Computed values

crystal & space group & system & theory & remark & result \\
\hline
W2Al & - & (11-20)-oriented slab, slab thickness ca. 13 Å, Miller indices {110} referred to the underlying cubic lattice & SG4 & - & density of states within about 0.2 eV of the Fermi level 0.647 states/eV per atom \\
In2GaAsSb2 & I-4m2 & v(Sb)[0], 30-site supercell, all Δμ = 0 relative to the elemental phases & r2SCAN+SOC & doubtful: it includes the strain energy of another functional's geometry & formation energy 2.60 eV \\
Sc4BiAsSe2 & P2/m & S substituting for Se (site 2 of 2), 1 in 8 & vdW-DF-cx & doubtful: it includes the strain energy of another functional's geometry & substitution energy -0.93 eV \\
Co2NiAl5 & I4mm & (100) surface, 5.9 Å film & PBEsol & - & work function 4.62 eV \\